Computed values

r²SCAN run on CoN (#216) finished: formation energy = 0.11 eV per atom